Simulation summary

Compound	Symmetry	Method	λ at the reflectance dip [nm]	Reflectance at the dip minimum [%]
tetragonal ZnIr$_{2}$Mg$_{6}$	P4$_{2}$/mnm, tetragonal	r2SCAN	410	50